Compound  System  Method  Remark  Result
freestanding (101)-oriented HfO$_{2}$ thin film 8 cation layers thick, cut from the ferroelectric orthorhombic Pca2_1 phase  c-axis polarization, 36 Å² cell, 3 H$_{2}$O added to each surface, 1 H⁺ relocated from the positively poled to the negatively poled surface  r2SCAN+rVV10  not checked against measurements; some molecules are loosely bound and turn easily; sensitive to the arrangement of H  vacuum level at the polarization's positive face minus that at its negative face 0.99 eV; change in ionisation energy from the bare film (from the bulk band edge, mean of both faces) -0.41 eV
freestanding (111)-oriented Hf$_{0.5}$Zr$_{0.5}$O$_{2}$ thin film 5 cation layers thick, cut from the ferroelectric orthorhombic Pca2_1 phase  polar axis c, Hf and Zr in alternate planes, at -1.5% biaxial strain, with 1 × (OH⁻ added on the positive face and H⁺ added on the negative face) per 44 Å² cell  PBEsol on r2SCAN+rVV10 geometries  not checked against measurements; sensitive to the arrangement of H  vacuum level at the polarization's positive face minus that at its negative face 0.38 eV
a free-standing (111) film of 5 cation layers cut from polar orthorhombic (Pca21) ZrO2  polar axis c, with 1 × (F⁻ added on the positive face and H⁺ added on the negative face) per 46 Å² cell  PBEsol on r2SCAN+rVV10 geometries  not checked against measurements; sensitive to the arrangement of H  vacuum level at the polarization's positive face minus that at its negative face 1.08 eV